First-principles data

Formula, System, Theory, Remark, Harmonic frequency [cm-1]
amorphous SiO2 with 4.1 OH per nm², "band of the twist of CH2 bonded to C and N (mixed with the wag of CH2 bonded to C and N; one mode per cell) at the reacting site after the step O-H* + (O)2Hf(NEtMe)2* → (O)3Hf(NEtMe)* + HNEtMe (earlier: Hf(NEtMe)4 binds at O-H and loses NEtMe as HNEtMe, then the grafted group loses NEtMe as HNEtMe to another O-H), 1.5 nm² cell", GGA-PBEsol, "such values missed their lab check in r2SCAN+rVV10; one small patch, and a learned potential made the glass; the product may have lower forms", 1283